First-principles data

formula, space group, functional, remark, intermediate-to-maximum principal plasma frequency ratio
SnCdNa₂, P6₃/mmc, r2SCAN+rVV10, "only rough, in a semimetal", 1
GaYBr, P-3m1, r2SCAN+rVV10, "only rough, in a semimetal", 1